Mo (Im-3m), substitutional-interstitial W-N pair (W on the Mo site), supercell of 108 sites, pair distance 1.94 Å, 4 shared host neighbours, N with 5 neighbouring Mo
functional: r2SCAN meta-GGA
change in relaxation volume upon pair formation: 0.3 Å^3
largest shift in position of any host atom: 0.36 Å
Bader charge on W: 0.15 e
minimum W-Mo distance: 2.60 Å
W off-site displacement: 0.36 Å
Bader charge on N: -1.53 e

Ru (P63/mmc), Ti-B pair (Ti on Ru's site and interstitial B), 96-site supercell, 3.31 Å apart, sharing 3 host neighbours, B beside 6 Ru
functional: r2SCAN meta-GGA
change in relaxation volume upon pair formation: -0.1 Å^3
largest shift in position of any host atom: 0.13 Å
Bader charge on Ti: 1.43 e
minimum Ti-Ru distance: 2.65 Å
Ti off-site displacement: 0.02 Å
Bader charge on B: -0.05 e